{"compound": "Al substituting for Ru at the Σ7 (321)[-111] symmetric tilt grain boundary in CsCl-type RuAl", "system": "substituting for Ru 1.2 Å from the boundary plane, one antisite atom per 1.00 nm²", "method": "r2SCAN meta-GGA", "remark": "not checked against measurements", "impurity segregation energy with respect to a substitutional lattice site in bulk RuAl (negative if bound) [eV]": -0.51}